Calculated properties

Task: estimate the hybrid DFT (HSE06) result for tetragonal (P42/nmc) ZrO2 with La on 6.25% of the cation sites, Ge on 3.12% of the cation sites and compensating vacancies on 1.56% of the O sites (stress-free, one quasi-random Zr29La2GeO63 cell) (remark: not checked against measurements; the tetragonal cell is distorted, and is tetragonal only on average).
Answer: one third of the trace of the optical dielectric tensor 4.65

Task: estimate the rev-vdW-DF2 result for the band of the in-plane vibration of H bonded to three Mo (mixed with the up-and-down vibration of H bonded to three Mo; 4 modes per cell) at the reacting site after the step H2 → H* + H* (H2 dissociates at a bond to H) on bare Mo(110) (1.1 nm² cell) (remark: such values missed their lab check in r2SCAN+rVV10; the product may have lower forms).
Answer: intensity-weighted mean harmonic frequency 780 cm^-1

Q: What does r2SCAN+rVV10 give for the etch step (*O)SiF3 + CHF3(g) → *OCHF2 + SiF4(g) (CHF3 breaking the last Si-O back bond; once the site has reacted with 1 HF) on α-quartz SiO2(0001) with 9.7 geminal silanols per nm² (1.44 nm² cell)?
A: The slab HOMO energy vs. vacuum before the reaction step is -8.18 eV, the slab LUMO energy vs. vacuum before the reaction step is -1.93 eV, the E$_{HOMO}$ − E$_{vac}$ of the slab (after the step, any gaseous product desorbed) is -8.03 eV and the lowest unoccupied energy level of the slab relative to vacuum after the reaction step and removal of any gaseous product is -1.76 eV.

Q: What does r2SCAN+rVV10 give for one NO molecule in H-free a-SiO_xC_y with 9 at.% C (cell composition Si$_{42}$C$_{10}$O$_{64}$) (solute at rest in its lowest-energy site in one amorphous cell, centred 3.12 Å from the nearest atom of the solute-free host, minimum solute–host separation r(N–O) = 2.96 Å) (remark: the glass is a bond-switching model; the search can miss sites where the gas takes an electron or reacts)?
A: The highest harmonic frequency from the guest-only partial Hessian is 1990 cm^-1, the 2nd highest harmonic eigenfrequency of the guest with the glass immobilised is 150 cm^-1, the 3rd highest harmonic frequency of the guest (host atoms fixed) is 100 cm^-1, the 4th highest harmonic frequency of the guest (host atoms fixed) is 80 cm^-1, the 5th highest harmonic frequency of the guest (host atoms fixed) is 80 cm^-1 and the 6th highest harmonic frequency of the guest (host atoms fixed) is 60 cm^-1.

Q: What does DFT (r2SCAN) give for amorphous Ni$_{55}$W$_{45}$ with one Ni atom replaced by Cu (averaged over sites) (remark: this method missed its lab check; a learned potential made the glass; only 1 site gave a value; sites were chosen for an easy hop of the host's atom)?
A: The vacancy-mechanism activation energy referenced to Ni self-diffusion, ΔE$_{m}$ − E$_{b}$ with E$_{b}$ positive for attraction is 0.07 eV.

Q: What does hybrid DFT (HSE06) give for the P21/c monoclinic phase of Hf$_{0.5}$Zr$_{0.5}$O$_{2}$ with Ce dopants occupying 9.38% of cation sites (0 GPa, Zr$_{15}$Hf$_{14}$Ce$_{3}$O$_{64}$ quasirandom supercell, single configuration) (remark: not checked against measurements)?
A: The computed bandgap (counting any defect levels) is 4.18 eV.

Task: estimate the TASK on r2SCAN geometries result for 4H-SiC (P63mc) with As on 2.78% of the C sites (1.3×10²¹ cm⁻³) (periodic array of neutral dopants, site beside 4 Si (hexagonal), at the undoped r2SCAN lattice, site symmetry 3m, no spin-orbit coupling) (remark: not checked against measurements; another form is close in energy, and other methods may prefer it).
Answer: carrier group velocity at the Fermi surface divided by that of the pristine host band, corrected for the array's zone folding 0.99, unfolded spectral weight at the Fermi wave vector k$_{F}$ 83 %, As character of the band at the Fermi surface 2.8 % and contribution of the replaced host atom to the band at the Fermi surface before doping 0.7 %

Task: estimate the r2SCAN + T-matrix and Boltzmann transport result for an interstitial K atom in Si (defect charge +1, carrier-phonon scattering not included) (remark: this method missed its lab check on dopants that give free carriers).
Answer: defect concentration giving Δκ$_{L}$/κ$_{L}$,0 = −10% at 300 K 7.5e+18 per cm³ and defect concentration giving Δκ$_{L}$/κ$_{L}$,0 = −50% at 300 K 1.2e+20 per cm³

Q: What does ωB97M-V/C-PCM//B3LYP-D4 give for the aqueous cleavage of the Si-H bond of Si(SiH3)3-H (a cluster model of silicon) by water (helped by F⁻) (with 3 extra explicit water molecules and 1 M etchant, via an associative route) (remark: this method missed its lab check)?
A: The largest free energy barrier at 25 °C measured from the reactants or any preceding minimum is 126.3 kJ mol⁻¹ and the per-bond log10 TST rate (rate in s⁻¹) for 1 M etchant at T = 25 °C is -9.3.

Task: estimate the ωB97M-V/SMD//B3LYP-D4 result for the aqueous cleavage of the Si-O bond of Si(OH)3-OH by NH2OH (by its O) (3 additional explicit H₂O, etchant at 1 mol L⁻¹, alternative pathway (associative) rather than the lowest found) (remark: this method missed its lab check; a structure keeps a stray imaginary mode).
Answer: largest free energy barrier at 25 °C measured from the reactants or any preceding minimum 76.6 kJ mol⁻¹

Q: What does r2SCAN with half a core hole give for an O atom (neighbours Zn at 1.90 Å (which has 4 O), Zn at 1.96 Å (4 O), In at 2.18 Å (5 O), In at 2.44 Å (6 O); 1.56 Å from the defect) at an O vacancy (charge +2; the missing O was bonded to 3 In and 2 Zn; nearest metals In at 2.0 Å, In at 2.4 Å, Zn at 2.5 Å, Zn at 2.7 Å and In at 2.7 Å) in amorphous indium-zinc oxide (1:1 In:Zn) (broadening of 1 eV, energy axis shifted so the ZnO peak matches experiment) (remark: not checked against measurements; a learned potential made the glass)?
A: The O K-edge absorption cross section at the 1st of 2 peaks is 1.17 Mb and the maximum cross-section σ$_{max}$ of O K-edge absorption peak 2 of 2 is 1.02 Mb.

Q: What does ωB97X-D3(BJ) give for gaseous AuMe(N2)⁺ (doublet, cation of: (dinitrogen)(methyl)gold)?
A: The ZPE correction is 1.146 eV, the lowest harmonic vibrational frequency is 82 cm^-1 and the maximum harmonic vibrational wavenumber is 3192 cm^-1.